| Formula | Symmetry | Functional | Remark | ΔH_mix relative to ZrO₂ (P42/nmc) and TiO₂ (P42/nmc) [meV atom⁻¹] |
|---|---|---|---|---|
| ordered Zr₀.₇₅Ti₀.₂₅O₂ | I-42m | HSE06 | doubtful: it includes the strain energy of another functional's geometry | -31.36 |